Computed values

RhNiBaP₂ [I-4m2] | DFT-r2SCAN | mass density 6.215 g/cc | mean nearest-neighbor separation 2.514 Å | lattice parameter along the a axis 3.946 Å | lattice parameter c 12.39 Å | average Ni-site bond length (4 nearest neighbors) 2.296 Å
Ag2B [P-3m1] | DFT-r2SCAN | mass density 8.912 g/cc | mean nearest-neighbor separation 2.424 Å | lattice parameter along the a axis 2.965 Å | lattice parameter c 11.09 Å | average distance from the Ag site to its first coordination shell 2.843 Å
CdRb₄P₂ [R-3m] | DFT-r2SCAN | mass density 3.015 g/cc | mean nearest-neighbor separation 3.007 Å | lattice parameter along the a axis 5.957 Å | lattice parameter c 27.76 Å | average Cd-site bond length (2 nearest neighbors) 2.401 Å
IrRbS₂ [R-3m] | DFT-r2SCAN | mass density 5.694 g/cc | mean nearest-neighbor separation 2.581 Å | lattice parameter along the a axis 3.696 Å | lattice parameter c 25.27 Å | average distance from the Rb site to its first coordination shell 3.087 Å
Hf2ZrAu3Ag3Zn3 [Imm2] | DFT-r2SCAN | mass density 12.38 g/cc | mean nearest-neighbor separation 2.817 Å | lattice parameter along the a axis 4.614 Å | b 13.85 Å | lattice parameter c 6.545 Å | average distance between Hf and its 8 nearest neighbours 2.818 Å
Cu₃Ti [Pm-3m] | DFT-r2SCAN | mass density 7.564 g/cc | mean nearest-neighbor separation 2.645 Å | lattice parameter along the a axis 3.741 Å | average Cu-site bond length (12 nearest neighbors) 2.645 Å
SnNiCuAgTe₄ [I-4] | DFT-r2SCAN | mass density 6.247 g/cc | mean nearest-neighbor separation 2.564 Å | lattice parameter along the a axis 6.114 Å | lattice parameter c 12.22 Å | average Ni-site bond length (4 nearest neighbors) 2.473 Å
Al₆P₂AsSb₃ [P3m1] | DFT-r2SCAN | mass density 3.646 g/cc | mean nearest-neighbor separation 2.491 Å | lattice parameter along the a axis 4.142 Å | lattice parameter c 20.36 Å | average Al-site bond length (4 nearest neighbors) 2.542 Å